Relaxed structures from a DFT study of these cases:
- S on As's site with added H near the interface of Al2O3 on As-terminated In0.5Ga0.5As(001)
- S on As's site near the interface of Al2O3 on As-terminated In0.5Ga0.5As(001)

They can include metastable forms and reference structures, such as a clean host or a free molecule. Learned potentials proposed many of the starting structures, and made any amorphous part.

A periodic cell (Al58As55Ga24H5In24O81S), relaxed in r2SCAN:
248
Lattice="11.849 0 0 0 11.7451 0 -0.5169 -0.4714 31.2563" pbc="T T T"
As 0.877 0.667 0.192
As 4.109 4.658 0.216
As 8.079 7.705 0.23
As 7.964 2.036 0.27
As 10.578 4.736 0.388
H 5.215 5.667 0.479
As 0.601 6.41 0.514
As 3.403 9.27 0.626
As 9.563 9.651 0.632
In 5.731 8.657 1.542
In 11.741 2.665 1.552
Ga 2.58 11.385 1.589
In 5.672 2.847 1.666
Ga 8.479 11.684 1.735
Ga 8.94 5.861 1.827
Ga 2.563 5.629 1.899
In 11.63 8.525 1.88
As 4.042 1.218 2.986
As 10.034 1.298 3.105
As 7.321 4.335 3.089
As 4.122 7.111 3.163
As 7.2 10.098 3.187
As 1.355 4.023 3.28
As 1.329 10.049 3.289
As 10.06 7.198 3.493
Ga 8.62 2.74 4.542
Ga 2.738 8.548 4.648
In 5.585 11.573 4.611
Ga 2.78 2.627 4.651
In 11.644 5.548 4.745
In 5.636 5.621 4.664
Ga 8.575 8.657 4.744
In 11.517 11.519 4.656
As 7.255 1.266 6.044
As 1.352 1.195 6.097
As 4.091 4.108 6.137
As 9.947 4.123 6.117
As 1.38 7.09 6.129
As 7.207 7.128 6.128
As 4.054 10.058 6.105
As 9.964 10.078 6.179
Ga 8.59 5.635 7.544
In 5.687 2.666 7.603
In 11.59 2.667 7.554
Ga 2.705 5.6 7.565
In 11.589 8.549 7.582
In 5.628 8.595 7.602
Ga 2.682 11.478 7.582
Ga 8.59 11.553 7.566
As 4.057 1.2 9.04
As 9.986 1.218 9.032
As 1.303 4.169 9.018
As 7.244 4.189 9.049
As 4.038 7.077 9.027
As 9.965 7.062 9.015
As 7.249 10.067 9.033
As 1.332 10.018 9.056
Ga 2.672 2.693 10.448
Ga 8.637 2.712 10.455
In 5.609 5.632 10.52
In 11.524 5.587 10.52
Ga 2.672 8.507 10.507
Ga 8.603 8.549 10.455
In 5.653 11.494 10.531
In 11.584 11.496 10.511
As 1.319 1.281 11.934
As 7.29 1.27 11.928
As 4.087 9.949 11.935
As 10.007 9.954 11.91
As 9.969 4.078 12.016
As 3.981 4.158 11.964
As 1.272 7.048 11.97
As 7.197 7.123 11.953
Ga 8.545 5.6 13.328
Ga 2.718 11.49 13.261
Ga 8.674 11.477 13.288
In 5.602 2.667 13.354
Ga 2.552 5.548 13.469
In 11.546 8.5 13.48
In 5.65 8.555 13.546
In 11.603 2.658 13.555
As 1.328 10.145 14.742
As 4.072 1.139 14.778
S 7.058 4.287 14.759
As 7.325 10.163 14.814
As 10.012 1.045 14.858
As 9.849 6.971 14.862
As 3.895 7.051 14.867
As 1.255 4.154 15.123
Ga 8.656 2.818 15.919
H 9.708 3.963 15.939
Ga 8.697 8.675 16.233
Ga 2.777 8.829 16.242
In 5.663 -0.223 16.371
Ga 2.702 2.468 16.36
In 5.38 5.71 16.54
In -0.187 11.433 16.524
In 11.395 5.675 16.562
As 0.677 7.932 17.449
As 6.558 7.911 17.517
H 8.519 0.479 17.626
As 7.392 1.5 17.626
As 4.54 3.492 17.641
As 2.023 0.513 17.702
As 10.532 9.406 17.828
As 4.633 9.555 17.81
As 10.047 4.616 18.523
H 0.977 7.68 18.912
Al 3.105 4.022 19.417
O 9.723 -0.105 19.753
O 1.532 4.758 19.805
O 0.073 2.121 19.927
O 7.015 5.983 19.904
Al 6.994 7.91 19.938
Al 1.594 1.13 19.997
Al -0.068 3.922 19.984
Al 7.504 1.876 20.105
Al 8.791 5.853 20.109
O 7.017 9.704 20.138
O 4.603 0.387 20.294
Al 10.449 1.274 20.424
O 2.838 2.499 20.427
Al 8.43 10.758 20.444
O 9.134 2.487 20.543
O 3.934 5.223 20.54
O 8.807 7.643 20.52
Al 5.734 10.903 20.649
O 6.114 2.844 20.716
Al 4.517 1.988 20.784
O 7.226 0.271 20.859
Al 5.576 5.813 20.894
Al 2.247 5.908 21.063
O 5.531 7.587 21.109
O 1.143 -0.024 21.231
O 2.709 7.599 21.406
O 0.475 6.431 21.623
O 8.84 5.049 21.724
O 11.315 3.814 21.786
Al 9.862 8.388 21.794
O -0.255 8.955 21.839
O 9.193 10.059 21.909
Al 4.218 8.39 22.02
O 4.831 10.105 22.027
Al 9.351 3.392 22.118
O 10.533 1.062 22.248
Al 0.713 10.477 22.323
O 6.281 5.172 22.432
Al 1.139 7.928 22.37
O 4.413 2.721 22.494
Al 6.207 3.367 22.483
O 2.126 4.896 22.573
O 7.825 2.598 22.698
Al 0.303 5.086 22.715
Al 2.835 3.377 22.971
Al 7.94 5.97 22.981
O 1.993 9.487 23.008
Al 9.85 11.288 22.99
O 9.312 7.251 23.076
Al -0.369 2.178 23.312
O 1.36 2.563 23.399
Al 4.866 11.032 23.598
O 5.949 0.805 23.742
O 4.149 7.781 23.725
O 11.41 10.867 23.702
O 10.089 3.179 23.808
O 8.55 0.042 24.028
Al 7.534 1.51 24.054
O 1.287 7.401 24.086
O 3.598 0.57 24.152
O 6.114 3.206 24.337
O 7.103 7.115 24.274
O 8.292 4.937 24.45
O -0.301 5.256 24.383
O 6.208 10.07 24.386
Al 4.705 1.969 24.504
Al 2.632 8.653 24.55
O 3.334 3.359 24.727
Al 5.419 7.246 24.82
Al 8.835 7.664 24.753
O 3.828 10.024 24.847
O 9.103 9.333 24.875
O -0.022 1.487 24.957
Al 9.97 4.535 25.04
Al 7.821 10.431 24.987
Al 6.68 4.662 25.155
Al -0.123 -0.212 25.312
Al 1.541 2.405 25.286
O 5.142 5.548 25.331
Al 0.873 6.225 25.345
Al 3.05 -0.27 25.681
O 7.955 1.714 25.827
Al 3.654 4.678 25.905
O 1.355 10.768 25.856
O 2.503 5.941 25.974
O 9.686 6.724 25.963
Al 5.385 9.917 26.007
O 2.494 1.314 26.326
O 5.004 1.954 26.313
O 1.029 3.673 26.332
O 5.36 8.159 26.346
O 2.286 8.483 26.311
O 10.385 0.108 26.47
O 9.888 3.551 26.522
Al 9.602 1.749 26.6
O 7.123 10.358 26.618
Al 6.614 2.338 26.811
O 6.819 4.105 26.796
O 0.352 6.772 26.95
O 4.417 11.117 26.919
Al 10.596 7.551 27.262
O 11.169 9.254 27.252
Al 1.158 9.581 27.305
O 3.578 3.871 27.512
Al 2.192 7.032 27.502
Al 3.549 2.043 27.581
Al 10.679 10.85 27.947
Al 1.139 3.657 28.055
Al 5.237 7.654 28.069
Al 7.753 10.021 28.238
O 3.871 6.548 28.27
O 8.479 8.444 28.273
O 0.532 11.135 28.333
O 9.433 1.945 28.388
Al 9.728 3.73 28.373
Al 6.779 4.869 28.384
O 6.617 6.607 28.422
O 6.956 2.032 28.473
O 1.806 8.486 28.648
O 1.907 2.134 28.675
O 1.726 5.312 28.742
O 9.111 11.11 28.708
Al 4.8 11.218 28.682
O -0.454 4.117 28.751
O 8.487 4.942 28.788
O 4.733 9.177 28.832
O 4.513 1.344 28.934
O 10.379 6.767 28.859
Al 3.651 4.915 29.025
O 6.606 11.156 29.042
Al 8.471 6.867 29.092
Al 8.06 0.797 29.22
O 5.473 4.119 29.284
O 3.025 11.062 29.251
Al 1.584 0.452 29.367
Al -0.035 5.76 29.358
Al 3.077 9.296 29.604
Al 5.718 2.366 29.738
H 9.481 9.398 30.464

A periodic cell (Al58As55Ga24H5In24O81S), relaxed in r2SCAN:
248
Lattice="11.849 0 0 0 11.7451 0 -0.5169 -0.4714 31.2563" pbc="T T T"
As 0.934 0.713 0.222
As 4.136 4.683 0.199
As 7.956 2.061 0.252
As 8.122 7.72 0.256
As 10.643 4.796 0.396
H 5.245 5.703 0.411
As 0.664 6.467 0.501
As 3.474 9.327 0.631
As 9.608 9.678 0.64
In 11.803 2.724 1.566
In 5.795 8.693 1.556
Ga 2.651 11.438 1.604
Ga 8.529 -0.021 1.746
In 5.722 2.909 1.686
Ga 2.622 5.679 1.902
Ga 9.005 5.905 1.854
In 11.692 8.577 1.89
As 4.109 1.269 3.01
As 10.091 1.35 3.111
As 7.388 4.385 3.111
As 4.188 7.155 3.175
As 7.262 10.141 3.206
As 1.422 4.078 3.295
As 1.399 10.098 3.302
As 10.136 7.247 3.512
Ga 8.694 2.793 4.571
In 5.664 11.63 4.637
Ga 2.851 2.684 4.673
In 5.715 5.683 4.691
Ga 2.814 8.602 4.669
In 11.593 11.581 4.671
In 11.723 5.606 4.773
Ga 8.656 8.714 4.766
As 1.432 1.251 6.125
As 7.335 1.32 6.074
As 10.031 4.181 6.149
As 4.137 10.111 6.132
As 4.172 4.161 6.159
As 1.463 7.143 6.158
As 7.291 7.189 6.157
As 10.048 10.136 6.201
In 5.769 2.724 7.636
In 11.68 2.728 7.594
Ga 2.796 5.656 7.595
Ga 8.681 5.704 7.584
In 11.677 8.61 7.612
In 5.723 8.664 7.64
Ga 2.774 11.538 7.617
Ga 8.682 11.615 7.598
As 4.16 1.25 9.089
As 10.072 1.282 9.068
As 1.413 4.219 9.061
As 7.334 4.247 9.077
As 4.134 7.134 9.054
As 10.055 7.139 9.064
As 1.424 10.076 9.088
As 7.346 10.137 9.078
Ga 2.783 2.744 10.508
Ga 8.72 2.777 10.5
In 11.622 5.641 10.546
In 5.71 5.694 10.549
Ga 2.777 8.569 10.536
Ga 8.712 8.647 10.524
In -0.173 11.557 10.543
In 5.776 11.569 10.604
As 1.405 1.334 11.976
As 7.425 1.33 12.016
As 10.083 4.123 12.046
As 4.129 4.202 12.023
As 1.376 7.102 11.989
As 7.303 7.183 11.986
As 4.202 9.996 11.975
As 10.092 10.081 11.999
Ga 8.681 5.668 13.341
Ga 2.816 11.538 13.278
Ga 8.893 -0.066 13.488
In 5.781 2.747 13.459
Ga 2.671 5.602 13.474
In -0.184 8.589 13.48
In -0.222 2.622 13.626
In 5.769 8.604 13.596
As 4.148 1.213 14.795
As 1.438 10.198 14.782
As 7.457 10.234 14.85
S 7.236 4.428 14.872
As 4.009 7.072 14.899
As 9.948 7.073 14.865
As 1.363 4.161 15.083
As 9.999 1.339 15.17
Ga 2.872 8.841 16.238
In 5.696 -0.226 16.331
Ga 8.792 8.744 16.305
Ga 2.713 2.451 16.4
In -0.256 5.771 16.426
In -0.155 -0.234 16.479
In 5.458 5.712 16.627
Ga 8.078 3.66 17.057
As 0.775 7.969 17.469
As 6.59 7.963 17.515
H 8.612 0.712 17.585
As 2.063 0.504 17.746
As 4.474 3.487 17.71
H 7.141 4.774 17.7
As 7.315 1.464 17.753
As 4.679 9.604 17.829
As 10.661 9.45 17.879
As 10.065 4.667 18.315
H 1.079 7.634 18.916
Al 3.009 3.984 19.44
O 9.593 -0.199 19.717
O 1.414 4.699 19.767
O 0.001 1.989 19.947
Al -0.146 3.772 19.885
O 6.905 5.955 19.889
Al 6.915 7.883 19.921
Al 1.574 1.066 20.041
Al 8.667 5.791 20.017
Al 7.466 1.776 20.196
O 6.938 9.659 20.179
O 4.535 0.383 20.3
O 8.777 7.56 20.427
Al 10.4 1.088 20.48
O 9.135 2.377 20.521
Al 8.339 10.703 20.509
O 2.749 2.512 20.598
O 3.834 5.194 20.556
Al 5.64 10.864 20.642
O 6.094 2.828 20.708
Al 4.494 1.993 20.754
Al 5.479 5.794 20.902
O 7.139 0.202 20.967
Al 2.138 5.873 21.046
O 5.444 7.562 21.097
O 1.154 -0.085 21.274
O 2.635 7.551 21.41
O 11.165 3.876 21.611
O 8.765 5.003 21.631
O 0.389 6.419 21.608
Al 9.855 8.296 21.681
O -0.293 8.931 21.848
O 9.141 9.923 21.88
Al 9.34 3.356 22.024
Al 4.134 8.362 22.019
O 4.74 10.076 22.023
O 10.505 0.782 22.267
O 6.241 5.162 22.426
Al 1.085 7.885 22.393
Al 0.673 10.438 22.366
O 4.405 2.687 22.492
Al 6.175 3.361 22.461
O 1.999 4.8 22.51
O 7.796 2.589 22.646
Al 0.193 5.021 22.64
Al 2.723 3.242 22.782
Al 7.933 5.937 22.94
O 9.304 7.202 23.003
O 1.953 9.428 23.032
Al 9.753 10.913 23.206
Al 11.419 1.883 23.333
O 1.251 2.452 23.319
Al 4.804 11.008 23.587
O 5.898 0.777 23.744
O 10.099 3.028 23.687
O 4.108 7.744 23.721
O 11.425 10.77 23.81
O 8.484 0.063 24.013
Al 7.478 1.516 24.018
O 3.542 0.541 24.125
O 1.237 7.332 24.095
O 7.102 7.104 24.227
O 6.115 3.174 24.312
O -0.397 5.195 24.327
Al 4.645 1.962 24.445
O 8.314 4.885 24.401
O 6.15 10.043 24.373
O 9.077 9.476 24.534
O 3.237 3.322 24.628
Al 8.824 7.756 24.634
Al 2.592 8.595 24.567
Al 5.406 7.21 24.783
Al 9.961 4.323 24.914
O 3.781 9.992 24.853
O -0.032 1.423 25.015
Al 7.734 10.481 24.962
Al 6.682 4.641 25.117
Al 1.526 2.404 25.223
O 5.126 5.505 25.272
Al 0.824 6.114 25.326
Al -0.124 -0.267 25.399
Al 3.03 -0.279 25.677
O 7.903 1.685 25.815
Al 3.614 4.639 25.819
O 2.483 5.918 25.94
O 1.365 10.753 25.929
O 9.584 6.988 25.963
Al 5.338 9.871 25.994
O 2.465 1.317 26.292
O 4.951 1.982 26.268
O 0.988 3.698 26.25
O 5.342 8.112 26.316
O 2.253 8.454 26.326
O 10.327 0.051 26.485
O 9.867 3.474 26.458
Al 9.538 1.682 26.603
O 7.128 10.274 26.598
Al 6.564 2.337 26.782
O 6.82 4.101 26.762
O 0.309 6.726 26.913
O 4.427 11.128 26.884
Al 10.596 7.564 27.254
O 11.159 9.262 27.27
Al 1.152 9.568 27.343
Al 3.511 2.048 27.545
O 3.525 3.868 27.456
Al 2.159 6.995 27.481
Al 1.116 3.667 27.987
Al 5.221 7.631 28.048
Al 10.641 10.836 27.995
O 3.85 6.536 28.248
Al 9.705 3.715 28.316
Al 7.709 10.025 28.262
O 9.392 1.938 28.375
O 6.912 2.032 28.446
Al 6.768 4.857 28.354
O 6.604 6.593 28.42
O 8.425 8.469 28.368
O 0.485 11.143 28.368
O 1.867 2.142 28.628
O 11.367 4.113 28.689
O 1.698 5.307 28.702
O 1.784 8.455 28.664
O 9.065 11.12 28.728
Al 4.765 11.226 28.651
O 8.476 4.922 28.762
O 10.356 6.766 28.843
O 4.717 9.168 28.783
O 4.468 1.347 28.906
Al 3.632 4.901 28.982
O 6.561 11.177 29.014
Al 8.454 6.865 29.099
Al 8.014 0.81 29.217
O 5.437 4.11 29.224
O 2.991 11.045 29.192
Al -0.069 5.742 29.35
Al 1.567 0.466 29.356
Al 3.073 9.281 29.588
Al 5.677 2.366 29.718
H 9.524 9.408 30.47

A periodic cell (Al58As55Ga24H5In24O81S), relaxed in r2SCAN:
248
Lattice="11.849 0 0 0 11.7451 0 -0.5169 -0.4714 31.2563" pbc="T T T"
As 0.893 0.734 0.2
As 4.116 4.709 0.212
As 8.082 7.744 0.241
As 7.941 2.069 0.26
As 10.604 4.82 0.399
H 5.224 5.726 0.436
As 0.63 6.487 0.503
As 3.424 9.345 0.637
As 9.561 9.699 0.641
In 11.76 2.741 1.557
In 5.745 8.714 1.558
Ga 2.598 11.462 1.596
In 5.676 2.926 1.683
Ga 8.487 -0.003 1.753
Ga 8.954 5.936 1.843
Ga 2.58 5.704 1.902
In 11.644 8.598 1.883
As 4.047 1.3 3.001
As 10.04 1.382 3.108
As 7.328 4.421 3.094
As 4.132 7.184 3.177
As 7.201 10.172 3.203
As 1.365 4.106 3.29
As 1.34 10.13 3.291
As 10.075 7.28 3.504
Ga 8.626 2.837 4.548
In 5.593 11.661 4.628
Ga 2.787 2.716 4.671
In 5.651 5.707 4.689
Ga 2.748 8.635 4.658
In 11.531 11.608 4.663
In 11.655 5.633 4.761
Ga 8.59 8.747 4.759
As 7.252 1.38 6.047
As 1.355 1.29 6.115
As 9.939 4.231 6.132
As 1.381 7.189 6.138
As 7.211 7.232 6.15
As 4.055 10.153 6.121
As 4.092 4.204 6.159
As 9.969 10.181 6.192
Ga 8.593 -0.064 7.564
In 5.69 2.771 7.633
In 11.575 2.764 7.558
Ga 2.701 5.705 7.582
Ga 8.593 5.753 7.583
In 11.595 8.649 7.597
In 5.636 8.707 7.629
Ga 2.69 11.58 7.607
As 1.266 4.283 9.015
As 4.034 7.185 9.037
As 7.241 10.231 9.034
As 4.057 1.307 9.074
As 9.981 1.326 9.053
As 7.248 4.295 9.081
As 9.956 7.21 9.056
As 1.324 10.129 9.076
Ga 2.628 2.806 10.438
In 11.572 -0.143 10.54
Ga 8.641 2.82 10.496
In 11.492 5.689 10.545
In 5.606 5.75 10.543
Ga 2.67 8.62 10.517
Ga 8.606 8.764 10.473
In 5.672 -0.115 10.595
As 3.94 4.254 11.92
As 7.203 7.322 11.887
As 1.293 1.395 11.957
As 7.312 1.407 12.019
As 1.247 7.165 11.967
As 4.081 10.065 11.954
As 9.986 10.154 12.019
As 9.938 4.197 12.072
Ga 2.7 -0.148 13.275
Ga 8.46 5.772 13.295
In 5.59 2.844 13.362
Ga 2.558 5.666 13.432
Ga 8.7 -0.041 13.495
In 11.525 8.605 13.496
In 11.591 2.769 13.603
In 5.655 8.657 13.55
S 6.691 4.806 14.466
As 4.082 1.246 14.763
As 1.335 10.218 14.764
As 9.825 7.052 14.865
As 3.861 7.171 14.856
As 7.338 10.25 14.872
As 1.314 4.238 15.11
As 10.142 1.232 15.154
H 8.484 4.041 15.858
Ga 2.763 8.878 16.238
Ga 8.706 8.746 16.283
In 5.582 -0.195 16.364
Ga 2.739 2.534 16.384
In 11.436 5.735 16.476
In 5.345 5.781 16.468
Ga 8.923 2.803 16.641
In -0.102 11.446 16.605
As 0.681 7.941 17.457
As 6.535 7.938 17.49
As 4.586 3.547 17.643
As 2.113 0.557 17.738
H 8.346 0.184 17.79
As 7.34 1.322 17.786
As 4.615 9.581 17.83
As 10.571 9.425 17.891
As 10.094 4.46 18.37
H 1.002 7.634 18.907
Al 3.102 3.958 19.412
O 9.687 -0.22 19.749
O 1.504 4.669 19.779
O 6.953 5.891 19.827
Al -0.062 3.765 19.933
Al 6.974 7.838 19.884
Al 1.633 1.049 20.043
O 0.07 1.976 19.989
Al 8.709 5.702 19.998
O 7.007 9.621 20.146
Al 7.509 1.736 20.21
O 4.6 0.328 20.331
O 8.828 7.487 20.399
Al 10.465 1.079 20.509
O 2.841 2.465 20.506
Al 8.411 10.668 20.492
O 9.175 2.341 20.554
O 3.904 5.156 20.558
O 6.122 2.773 20.73
Al 5.718 10.819 20.659
Al 4.531 1.929 20.809
Al 5.548 5.751 20.874
O 7.21 0.155 20.986
Al 2.213 5.837 21.047
O 5.522 7.519 21.084
O 1.215 -0.112 21.272
O 2.701 7.519 21.406
O 8.81 4.965 21.636
O 0.45 6.386 21.6
O 11.236 3.832 21.668
Al 9.903 8.251 21.656
O -0.243 8.897 21.825
O 9.19 9.878 21.873
Al 4.21 8.317 22.012
O 4.812 10.03 22.033
Al 9.382 3.326 22.05
O 10.565 0.768 22.292
O 6.293 5.134 22.41
Al 1.142 7.861 22.374
Al 0.712 10.412 22.358
O 4.423 2.666 22.516
Al 6.212 3.335 22.474
O 2.065 4.8 22.538
O 7.832 2.57 22.668
Al 0.253 5.013 22.663
Al 2.785 3.269 22.891
Al 7.974 5.909 22.936
O 9.342 7.174 22.991
O 1.995 9.405 23.024
Al 9.791 10.877 23.203
Al -0.379 1.892 23.339
O 1.309 2.455 23.356
Al 4.845 10.981 23.591
O 5.941 0.758 23.75
O 10.13 3.007 23.72
O 4.157 7.722 23.721
O -0.388 10.721 23.807
O 8.528 0.033 24.015
Al 7.527 1.485 24.025
O 3.587 0.521 24.141
O 1.28 7.312 24.082
O 7.14 7.084 24.223
O 6.14 3.164 24.324
O -0.355 5.182 24.344
O 8.348 4.869 24.41
O 6.189 10.022 24.383
Al 4.693 1.936 24.471
O 9.112 9.448 24.535
Al 8.862 7.73 24.623
Al 2.633 8.577 24.559
O 3.29 3.313 24.679
Al 5.451 7.201 24.793
Al 9.997 4.315 24.932
O 3.819 9.971 24.856
O 0.01 1.389 25.01
Al 7.775 10.457 24.968
Al 6.718 4.626 25.129
Al 1.549 2.371 25.261
O 5.166 5.499 25.29
Al 0.853 6.123 25.33
Al -0.097 -0.299 25.39
Al 3.066 -0.303 25.687
O 7.94 1.667 25.82
Al 3.66 4.638 25.854
O 1.397 10.733 25.926
O 2.502 5.893 25.954
O 9.62 6.962 25.954
Al 5.376 9.858 26.002
O 2.503 1.29 26.312
O 4.99 1.955 26.287
O 1.005 3.658 26.283
O 5.378 8.101 26.328
O 2.28 8.431 26.318
O 10.36 0.039 26.487
O 9.895 3.465 26.476
Al 9.573 1.671 26.613
O 7.164 10.269 26.604
Al 6.602 2.318 26.79
O 6.847 4.083 26.773
O 0.332 6.722 26.918
O 4.457 11.101 26.896
Al 10.612 7.556 27.253
O 11.182 9.251 27.263
Al 1.177 9.549 27.335
O 3.564 3.855 27.478
Al 2.182 6.979 27.489
Al 3.542 2.034 27.563
Al 1.133 3.651 28.014
Al 10.671 10.826 27.997
Al 5.242 7.62 28.059
Al 9.726 3.704 28.333
O 3.873 6.521 28.252
Al 7.74 10.014 28.266
O 9.422 1.924 28.388
Al 6.787 4.843 28.366
O 6.624 6.579 28.422
O 8.454 8.455 28.355
O 0.517 11.124 28.366
O 6.944 2.019 28.454
O 1.898 2.131 28.645
O -0.463 4.102 28.717
O 1.715 5.3 28.711
O 1.808 8.444 28.659
O 9.095 11.109 28.733
Al 4.791 11.21 28.664
O 8.496 4.913 28.768
O 10.372 6.756 28.84
O 4.734 9.152 28.804
O 4.499 1.332 28.918
Al 3.654 4.892 29.001
O 6.589 11.158 29.025
Al 8.47 6.855 29.099
Al 8.043 0.798 29.231
O 5.463 4.098 29.249
O 3.014 11.041 29.204
Al 1.585 0.455 29.361
Al -0.053 5.74 29.354
Al 3.084 9.276 29.596
Al 5.709 2.352 29.724
H 9.476 9.442 30.473

A periodic cell (Al58As55Ga24H5In24O81S, charge +2), relaxed in r2SCAN:
248
Lattice="11.849 0 0 0 11.7451 0 -0.5169 -0.4714 31.2563" pbc="T T T"
As 0.909 0.728 0.23
As 4.142 4.725 0.229
As 7.956 2.075 0.259
As 8.117 7.753 0.263
As 10.657 4.865 0.417
H 5.251 5.749 0.413
As 0.682 6.524 0.512
As 3.466 9.359 0.649
As 9.602 9.712 0.64
In 11.809 2.771 1.546
In 5.801 8.737 1.539
Ga 2.65 11.482 1.594
Ga 8.527 0.018 1.742
In 5.726 2.953 1.68
Ga 2.628 5.736 1.912
Ga 9.009 5.964 1.863
In 11.697 8.635 1.878
As 4.106 1.321 3.001
As 10.091 1.408 3.099
As 7.393 4.437 3.101
As 4.194 7.215 3.178
As 7.255 10.189 3.201
As 1.42 4.125 3.29
As 1.402 10.151 3.299
As 10.142 7.313 3.513
Ga 8.697 2.859 4.545
In 5.657 -0.062 4.614
In 11.596 11.646 4.641
Ga 2.854 2.739 4.653
In 5.726 5.74 4.669
In 11.728 5.664 4.748
Ga 2.818 8.662 4.655
Ga 8.657 8.783 4.745
As 7.325 1.394 6.043
As 1.433 1.309 6.112
As 4.176 4.225 6.138
As 10.031 4.254 6.137
As 1.464 7.205 6.142
As 7.291 7.259 6.141
As 4.129 10.179 6.128
As 10.047 10.212 6.18
Ga 8.679 -0.037 7.539
Ga 8.689 5.791 7.547
In 5.758 2.782 7.602
In 11.682 2.795 7.551
Ga 2.811 5.726 7.553
In 5.72 8.73 7.609
In 11.685 8.692 7.564
Ga 2.765 11.605 7.601
As 10.073 1.35 9.036
As 1.439 4.272 9.017
As 7.334 4.317 9.033
As 4.127 7.207 9.037
As 10.053 7.247 9.04
As 7.327 10.257 9.024
As 4.146 1.326 9.085
As 1.411 10.147 9.083
Ga 8.714 2.85 10.42
In -0.174 5.74 10.434
Ga 8.718 8.819 10.436
In 11.661 -0.11 10.518
Ga 2.777 2.813 10.498
In 5.708 5.745 10.487
Ga 2.77 8.642 10.506
In 5.754 -0.103 10.579
As 7.269 7.353 11.861
As 1.378 1.407 11.979
As 7.417 1.44 11.992
As 10.125 4.193 11.951
As 4.125 4.293 12.015
As 1.362 7.178 11.966
As 4.179 10.071 11.965
As 10.071 10.198 12.02
Ga 8.993 6.074 12.893
Ga 2.771 -0.159 13.272
In 5.68 2.732 13.413
Ga 2.653 5.683 13.443
In -0.203 8.656 13.45
Ga 8.76 -0.006 13.478
In -0.159 2.807 13.608
In 5.758 8.695 13.578
As 4.109 1.225 14.806
H 8.038 4.887 14.762
As 9.922 7.104 14.847
As 1.394 10.242 14.777
As 4.01 7.125 14.855
As 7.393 10.312 14.888
As 1.395 4.262 15.118
As 10.112 1.362 15.152
S 7.155 4.096 15.423
Ga 2.837 8.858 16.208
Ga 8.744 8.792 16.266
In 5.594 -0.211 16.405
Ga 2.74 2.519 16.402
In 11.521 5.754 16.458
In -0.111 11.488 16.592
Ga 8.777 2.763 16.733
In 5.282 5.804 16.719
As 0.726 7.958 17.446
As 6.569 7.97 17.505
As 2.103 0.543 17.738
As 4.54 3.517 17.714
As 4.613 9.563 17.834
H 8.333 0.205 17.874
As 7.262 1.282 17.921
As 10.599 9.433 17.876
As 9.988 4.509 18.252
H 1.036 7.66 18.899
Al 3.016 3.933 19.443
O 1.412 4.655 19.747
O 9.651 -0.264 19.762
O 6.862 5.9 19.814
O 0.006 1.958 19.942
Al -0.15 3.737 19.883
Al 6.913 7.853 19.916
Al 1.572 1.036 20.04
Al 8.609 5.707 19.991
O 6.951 9.633 20.169
O 4.58 0.318 20.33
Al 7.463 1.75 20.381
O 8.771 7.48 20.397
Al 10.429 1.042 20.524
O 9.158 2.334 20.531
O 2.771 2.432 20.491
O 3.821 5.156 20.545
Al 8.369 10.658 20.534
O 6.034 2.779 20.739
Al 5.688 10.826 20.733
Al 4.457 1.911 20.83
Al 5.464 5.756 20.882
Al 2.134 5.835 21.041
O 7.183 0.139 21.07
O 5.452 7.527 21.083
O 1.141 -0.131 21.251
O 2.643 7.509 21.407
O 11.15 3.873 21.598
O 8.725 4.954 21.609
O 0.389 6.389 21.591
Al 9.861 8.224 21.67
O -0.293 8.888 21.835
O 9.141 9.844 21.893
Al 9.344 3.329 22.03
Al 4.139 8.316 22.034
O 4.756 10.025 22.061
O 10.518 0.751 22.298
O 6.222 5.135 22.404
Al 1.092 7.853 22.388
Al 0.663 10.402 22.366
O 4.341 2.664 22.522
Al 6.132 3.34 22.482
O 1.986 4.773 22.512
O 7.764 2.529 22.591
Al 0.18 5.004 22.643
Al 2.711 3.264 22.938
Al 7.911 5.899 22.938
O 9.295 7.147 22.994
O 1.951 9.395 23.027
Al 9.735 10.815 23.247
Al 11.401 1.849 23.381
O 1.233 2.437 23.38
Al 4.791 10.968 23.624
O 5.881 0.752 23.732
O 10.08 3.008 23.689
O 4.106 7.704 23.73
O 11.42 10.716 23.82
O 8.475 0.015 24.013
Al 7.472 1.47 24.005
O 1.233 7.296 24.088
O 3.535 0.505 24.157
O 7.093 7.072 24.219
O 6.108 3.146 24.31
O -0.403 5.166 24.33
O 8.295 4.843 24.39
O 6.144 10.023 24.406
Al 4.64 1.919 24.484
O 9.065 9.434 24.54
Al 8.815 7.71 24.631
Al 2.583 8.561 24.578
O 3.238 3.304 24.695
Al 5.402 7.18 24.8
Al 9.949 4.309 24.926
O 3.771 9.952 24.874
Al 7.729 10.451 24.996
O -0.068 1.378 25.056
Al 6.677 4.603 25.139
Al 1.485 2.356 25.292
O 5.127 5.475 25.293
Al 0.812 6.094 25.334
Al -0.146 -0.324 25.418
Al 3.02 -0.32 25.708
O 7.898 1.655 25.802
Al 3.619 4.625 25.873
O 1.353 10.718 25.943
O 2.466 5.882 25.954
O 9.579 6.935 25.954
Al 5.333 9.837 26.026
O 2.458 1.279 26.324
O 4.951 1.95 26.289
O 0.957 3.66 26.293
O 5.342 8.077 26.333
O 2.233 8.415 26.333
O 10.292 -0.005 26.489
O 9.853 3.446 26.459
Al 9.534 1.646 26.602
O 7.123 10.246 26.627
Al 6.568 2.296 26.794
O 6.819 4.062 26.779
O 0.291 6.696 26.919
O 4.422 11.097 26.903
Al 10.575 7.529 27.258
O 11.143 9.227 27.269
Al 1.135 9.53 27.355
O 3.521 3.838 27.49
Al 2.139 6.96 27.499
Al 3.502 2.019 27.578
Al 1.096 3.639 28.027
Al 10.622 10.795 28.007
Al 5.211 7.597 28.066
Al 9.692 3.684 28.314
O 3.838 6.502 28.255
Al 7.699 9.991 28.291
O 9.387 1.905 28.374
Al 6.759 4.823 28.374
O 6.594 6.559 28.443
O 8.423 8.435 28.365
O 0.464 11.108 28.38
O 6.91 1.989 28.453
O 1.858 2.115 28.652
O 11.346 4.082 28.721
O 1.679 5.28 28.725
O 1.77 8.422 28.676
Al 4.756 11.196 28.674
O 8.467 4.888 28.78
O 10.34 6.735 28.85
O 4.703 9.136 28.797
O 9.056 11.087 28.755
O 4.462 1.315 28.931
Al 3.621 4.877 29.01
O 6.552 11.142 29.046
Al 8.444 6.836 29.109
Al 8.013 0.779 29.231
O 5.432 4.072 29.246
O 2.972 11.019 29.194
Al 1.547 0.436 29.362
Al -0.094 5.716 29.375
Al 3.056 9.256 29.594
Al 5.681 2.331 29.724
H 9.511 9.435 30.468
